Simulation summary

HSE06 hybrid DFT predicts that Ti8Fe6IrPt (space group I4/mmm) has a near-Fermi-level density of states (DOS, window half-width ≈ 0.4 eV) of 0.383 states/eV per atom.